Simulation summary

| Crystal | Space group | Theory | Result |
|---|---|---|---|
| Mg2TaAlB8 | P6/mmm | DFT-r2SCAN | mean atomic volume 9.1 Å3/atom |
| Y4GaC2S | P-6m2 | DFT-r2SCAN | unscreened intraband plasma energy 2.53 eV; smallest principal Drude plasma energy ħω_p 0.37 eV; lowest-energy plasmon 15.55 eV; solar absorptance of an opaque sample 59 %; luminous transmittance of a 10 nm thick film 43 %; width of the hyperbolic frequency range 0.29 eV |
| Ra2YCr3O8 | P4/mmm | r²SCAN+U | number of electrons in occupied 4d states per Y atom 1.2; occupied Y 4d band center relative to the Fermi level -4.68 eV; number of electrons in occupied 3d states per Cr atom 4.2; occupied Cr 3d band center relative to the Fermi level -3.13 eV; number of electrons in occupied 2p states per O atom 5.1; occupied O 2p band center relative to the Fermi level -3.67 eV |
| LaIrZn2 | R3m | DFT-r2SCAN | density of states at the Fermi energy 0.62 per eV per atom |